Compound  Symmetry  System  Functional  Remark  Result  observed
ZrS3  P21/m  -  r²SCAN, of the electrons alone  -  birefringence 0.565; refractive index 2.641  -
YNi2Si2  I4/mmm  -  r²SCAN, from the optical spectrum  -  plasma energy of the free electrons 5.73 eV  -
lithium mercury tin telluride Li₂HgSnTe₄  I-4  temperature: 300, carriers: electrons, doping: 19  derived from HSE06 and from r²SCAN's bands with HSE06's correction to the gap (with spin-orbit coupling)  -  computed band gap with spin-orbit coupling 1.49 eV  -
HfZrN₂S  P3m1  -  r2SCAN meta-GGA  -  hole mass in the heaviest direction 0.58 mₑ; holes' distance to the next band at their edge 1.01 eV; electrons' least distance to the next band, among the states near their edge 1.96 eV; holes' least distance to the next band, among the states near their edge 0.90 eV  -
LiTcO4  Fd-3m  -  r2SCAN meta-GGA  -  computed least direct gap 3.64 eV  -
SrSbH  P4/nmm  -  r²SCAN+rVV10  -  density 4.59 g/cm³; energy above competing phases 97 meV/atom; cohesive energy 3.04 eV/atom; states at Fermi level 0.18 per eV per atom  -
ThBr₂Cl₂  C2/m  -  an independent-particle absorption spectrum (r²SCAN+rVV10, shifted to HSE06's gap)  -  birefringence at 589 nm 0.101; refractive index at 589 nm 1.92; computed height of the onset of absorption above the band gap 0.10 eV  -
sodium tungsten oxide Na₄WO₅  P-1  -  HSE06 hybrid DFT  -  electronic permittivity 3.02; lowest optical vibration at Γ 54 cm⁻¹; highest vibration at Γ, with the longitudinal shift 818 cm⁻¹  -
holmium chromium oxide Ho₂CrO₆  P2₁/m  -  r2SCAN meta-GGA  -  volume 13 Å³ per atom  -
calcium copper beryllium arsenide Ca₃Cu₂Be₂As₄  P-3m1  -  r²SCAN+rVV10  -  density 4.52 g/cm³; energy above competing phases 25 meV/atom; cohesive energy 4.02 eV/atom; states at Fermi level 0.03 per eV per atom  -
Ti-Nb-Tc compound Ti₄NbTc  C2/m  -  DFT (PBEsol)  -  volume 16 Å³ per atom  -
PtCu2Be3  R-3m  -  r2SCAN meta-GGA  -  net magnetic moment 0.0 μB per atom  -
NbOBr2  P-1  -  r²SCAN+D4  -  formation energy -1.8 eV per atom  -
Ba₃O(OH)₄  P-3m1  -  at 0 K, the Pockels tensor  -  largest clamped Pockels coefficient r 0.00 pm/V; clamped n³r over the permittivity along the field in the best direction 0.00 pm/V; largest clamped n³r 0.00 pm/V  -
Sb₂Se₂S  R-3m  -  r2SCAN meta-GGA  without LO-TO splitting  highest zone-center phonon frequency 226 cm⁻¹  -
Tl4BaI6  I4/mmm  -  r²SCAN+rVV10  -  net magnetic moment 0.0 μB per atom  -
NiBeSi  F-43m  -  r2SCAN meta-GGA  -  net magnetic moment 0.0 μB per atom  -
Ni-Ga compound NiGa  P6/mmm  -  r²SCAN+rVV10  -  mean energy of a set of vacancies 1.85 eV  -
GaTeCl  P1  -  HISS  -  computed band gap by HISS 3.67 eV; computed excess of the least direct gap over the band gap by HISS 0.21 eV  -
Lu-Au-Sn compound LuAuSn  F-43m  -  r2SCAN meta-GGA  -  net magnetic moment 0.0 μB per atom  -
NaLi3I4  P3m1  -  r²SCAN+rVV10  without LO-TO splitting  highest zone-center phonon frequency 352 cm⁻¹  -
AlPCl₈  F-43m  -  r²SCAN+D4  -  computed band gap 2.6 eV  -
TaNbC2  R3m  -  r2SCAN meta-GGA  -  density 10.86 g/cm³; cohesive energy 8.02 eV/atom; states at Fermi level 0.065 per eV per atom  -
LuSiB₃O₈  Pna2₁  -  r2SCAN meta-GGA  -  strongest infrared line between 770 and 1250 cm⁻¹ 843 cm⁻¹; share of the strongest infrared line between 770 and 1250 cm⁻¹ in the strength of all 9 %; strength of the strongest infrared line between 770 and 1250 cm⁻¹ 1095 km/mol per formula unit; strength per volume of all the infrared lines between 770 and 1250 cm⁻¹ 79.93 km/mol per Å³  -
lithium yttrium indium oxide Li₂YInO₄  I-4m2  -  r2SCAN meta-GGA  -  net magnetic moment 0.0 μB per atom  -
NiAs-type IrTe  -  -  r²SCAN+rVV10  -  share of sunlight that a flat surface absorbs 33 %; ratio of the second-greatest to the greatest of the three principal plasma energies 0.79; mean absorption of a small sphere in water from 400 to 700 nm 24.7 μm² per μm³  -
barium technetium phosphide BaTc₄P₂  Cmmm  -  r2SCAN meta-GGA  -  spin polarisation of the current, negative for the minority spin 0.0 %  -
vacancy-ordered double perovskite K2PdCl6  Fm-3m  -  r²SCAN+rVV10  -  formation energy -1.5 eV per atom  formation enthalpy -1188 kJ/mol (298.15 K)
AgSb2Se3Br  P21/m  -  r2SCAN meta-GGA  -  volume 29 Å³ per atom  -
niobium technetium telluride NbTcTe  F-43m  -  r2SCAN meta-GGA  -  net magnetic moment 0.0 μB per atom  -
ordered K₀.₅Na₀.₅IO₃  R3  -  r2SCAN meta-GGA  -  static dielectric constant 8  -
yttrium silver magnesium chloride YAgMgCl₆  P312  -  r²SCAN+rVV10  -  formation energy -2.1 eV per atom  -